Computed values

Compound, Space group, Case, Theory, Result, lab value
PbSbF7, P-1, -, HSE, calculated direct band gap 5.70 eV, -
ilmenite-type SnMgO3, R-3, -, r²SCAN+rVV10, formation energy per atom -2.4 eV/atom, -
ordered Ge0.5Si0.5O2, C2/c, compare: mixture, LDA, volume V calculated within the local density approximation (LDA) 11.86 Å^3/atom; formation energy in the local density approximation -2.480 eV/atom, -
Al4La3SrO12(4 1 1) slab, Im-3m, -, r²SCAN, γ_surf 1.5 J/m², -
Zn5Re2N8, P-42m, -, r²SCAN, shear modulus G 53 GPa; modulus of elasticity in tension 139 GPa, -
BaSrTiO4, P4/nmm, -, HSE, formation energy per atom -3.1 eV/atom, BaSrTiO4 (phase not stated): formation enthalpy = -2276.1 kJ/mol
Sn2Cs2O3, I213, -, r²SCAN, net magnetic moment μ 0.0 μB per atom, -
Ba2AlNbO6, P63/mmc, -, r²SCAN, shear modulus G 97 GPa; modulus of elasticity in tension 240 GPa, -
CoMn3Si4(11-23) slab, R3, -, r²SCAN, γ_surf 1.8 J/m², -
Ni7MgSi4O16(10-14) slab, R-3m, -, r²SCAN+U, ionization energy 7.0 eV, -
RbSc3Ta2W2O16, C2/c, -, HSE, net magnetic moment μ 0.0 μB per atom, -
GaAl4As5, Cmc21, -, HSE, calculated direct band gap 2.37 eV; bandgap calculated with spin–orbit coupling (SOC) 1.95 eV, -